Simulation summary

Task: estimate the PBEsol result for tetragonal Na2Mn2PAs [P4mm, No. 99] (spin-paired calculation).
Answer: unit cell dimension a 3.744 Å, lattice parameter c 7.095 Å, mass density 4.371 g cm⁻³ and average nearest-neighbour interatomic distance 2.482 Å

Q: What does r2SCAN give for orthorhombic YSc2Ga2N5 [Imm2, No. 44] (+1.6% uniaxial strain parallel to [001])?
A: The d_max from Y to its first coordination shell is 2.447 Å and the mean transverse normal strain is -0.345 %.

Task: estimate the MACE-MPA-0 (machine-learned potential) result for tetragonal sodium bismuth sulfide [I4_1/amd, No. 141].
Answer: heat of formation -0.74 eV per atom

Q: What does PBE give for cubic Sr7CaSn8O24 [Pm-3m, No. 221]?
A: The mass density is 5.958 g cm⁻³, the average nearest-neighbour interatomic distance is 2.222 Å, the unit cell dimension a is 8.212 Å and the average distance from the Sn site to its 6 nearest neighbors is 2.053 Å.

Q: What does MACE-MPA-0 (machine-learned potential) give for hexagonal ZrMoN2 [P-6m2, No. 187]?
A: The incompressibility is 269 GPa.

Q: What does PET-OMat-S (machine-learned potential) give for rhombohedral AlCu [R-3m, No. 166] (+1.2% uniaxial strain parallel to [0001])?
A: The E(ε) − E(0) is 1.556 meV atom⁻¹ and the uniaxial stress σ (positive in tension) is 2.898 GPa.

Q: What does PBE give for HfTi3S8 [I-42m]?
A: The conduction-band effective mass is 0.25 m_0.

Task: estimate the PBEsol+D3 result for tetragonal HgClI [P-4m2, No. 115] ([100]–[001] shear strain: +4.5%).
Answer: conduction-band effective mass 0.21 m_0

Task: estimate the PBEsol result for Pb2CGe [Pm].
Answer: mass density 9.558 g cm⁻³, average nearest-neighbour interatomic distance 2.273 Å, unit cell dimension a 7.818 Å, unit cell dimension b 2.876 Å, lattice parameter c 7.855 Å and lattice angle β of the conventional cell 100.9 deg

Task: estimate the PBEsol result for dolomite-type CdMgC2O6 [R-3, No. 148].
Answer: mass density 4.139 g cm⁻³, average nearest-neighbour interatomic distance 1.474 Å, unit cell dimension a 4.802 Å, lattice parameter c 15.47 Å and average distance from the Cd site to its 6 nearest neighbors 2.315 Å
Experiment gives it a = 4.777, c = 15.641 Å (dolomite type).

Q: What does PET-OMat-S+D3(BJ) (machine-learned potential) give for hexagonal AlBNAs [P-6m2, No. 187] (remark: without LO-TO splitting)?
A: The ω_max(Γ) is 942 cm⁻¹.

Q: What does HSE06 give for an ultrathin sheet of InBCO (remark: doubtful)?
A: The electron affinity (EA) is 6.24 eV.

Task: estimate the BLYP result for rhombohedral MgZnTe2 [R3m, No. 160] (remark: without LO-TO splitting).
Answer: ω_max(Γ) 248 cm⁻¹

Q: What does PBE+U give for CsRbMnHgF6 [I-4m2] (remark: doubtful)?
A: The volume per atom is 18.1 A^3/atom.

Q: What does PBEsol give for orthorhombic HfSnS4 [Cmmm, No. 65]?
A: The volume per atom is 22.5 A^3/atom.

Q: What does PBE give for tetragonal NiCu4Zn5 [P4/mmm, No. 123] (+0.8% (001) biaxial strain)?
A: The unit cell dimension a is 2.745 Å, the lattice parameter c is 17.19 Å, the mass density is 8.202 g cm⁻³, the average nearest-neighbour interatomic distance is 2.583 Å, the distance from zinc to the closest atom in its first coordination shell is 2.524 Å and the d_max from Zn to its first coordination shell is 2.745 Å.